1. Mg2ZnSeS2 (Cmc21): r²SCAN (remark: without LO-TO splitting) top zone-centre optical mode 344 cm-1
2. ordered BaSe0.25S0.75 (Cmmm, No. 65): r²SCAN and r²SCAN+rVV10 max. polar LO freq. 246 cm-1
3. sigma-Ta2Al (P42/mnm), at 600 K: r²SCAN (remark: metallic, and in good metals electrons carry most of the heat; the lattice part leaves out scattering by electrons, so may be too high) grain-interior phonon thermal conductivity parallel to a at 100 nm grain size 4.3 W/m-K, intragranular κ_lat along the b axis (grain size 100 nm) 4.3 W/m-K, lattice thermal conductivity along the c axis within a single 100 nm grain 9.9 W/m-K
4. CdAl4As4S (R3m, No. 160): r²SCAN phonon free energy Fph(50 K) 42 meV atom⁻¹, phonon free energy Fph(100 K) 39 meV atom⁻¹, phonon free energy Fph(200 K) 23 meV atom⁻¹, phonon free energy Fph(298 K) -2 meV atom⁻¹, phonon free energy Fph(600 K) -119 meV atom⁻¹, phonon free energy Fph(1000 K) -333 meV atom⁻¹
5. TiFeCoGa (F-43m), electrons: r²SCAN + spin-orbit coupling (remark: The undoped crystal's own electrons and holes change the coefficient by 10 μV/K or more up to 10²⁰ per cm³ at 300 K, up to 10²¹ at 600 K and up to 10²¹ at 900 K, and the second set's often at heavier doping and lower temperature too. Those values, of which some even have their sign reversed, hang on the gap, and on giving electrons and holes the same relaxation time. HSE06 gives these bands a gap of 1.01 eV) largest ratio of power factor to scattering time at 300 K 48 ×10¹⁰ W/(m K² s), largest ratio of power factor to scattering time at 600 K 79 ×10¹⁰ W/(m K² s), largest ratio of power factor to scattering time at 900 K 64 ×10¹⁰ W/(m K² s)
6. barium metaniobate (BaNb2O6) (Pbam, No. 55): r²SCAN Fröhlich polaron constant α of conduction electrons 3.27, conduction-band polaron binding energy 235 meV, electron polaron effective mass 2.9 m_e, mean energy of the longitudinal polar phonons 71 meV
7. Nb3S4 (niobium sulfide) (P63/m, No. 176): r²SCAN one-dimensional rms displacement of Nb atoms at 0 K 0.036 Å, one-dimensional rms displacement of S atoms at 0 K 0.046 Å
8. Co2TeO3 (C2/c, No. 15), absolute temperature 600 K: r²SCAN+U κph 2.2 W/m-K, lattice contribution to thermal conductivity in the isotopically pure limit 2.2 W/m-K, lattice thermal conductivity of a polycrystal with 100 nm grains 1.8 W/m-K, lattice thermal diffusivity 0.78 mm²/s, volumetric heat capacity at constant volume 2.80 MJ/(m³ K), heat-capacity-weighted mean anharmonic linewidth relative to frequency (%) 6.4